Simulation summary

When gaseous TiCl4(thf) (name: tetrachloro(tetrahydrofuran)titanium) is calculated with ωB97X-D3(BJ), the max. bond angle Cl-Ti-O is 178 °.